Computed values

a Si vacancy near the interface of nitrided SiO2 on Si(110) (8.4 Å into the Si from interface 1, Si coordination 4) was studied in r2SCAN (remark: one site in one model; shallow levels aren't counted), where its stable charge state at the Si VBM equals 0.00 e and its defect charge state with the Fermi level at the Si conduction band edge equals -2 e.
Within TASK, interstitial Si near the interface of HfO2/SiO2 on Si(001) (2.5 Å into the amorphous HfO2 from interface 2, the first interface of SiO2 with HfO2, bonded to 1 Hf + 3 O at charge +2, bonded to 1 Hf + 3 O at charge 0) (remark: one site in one model; shallow levels aren't counted; includes a wider rearrangement of the stack) is found to have a stable charge state at the Si VBM of 2 e and a defect charge state with the Fermi level at the Si conduction band edge of 0.00 e.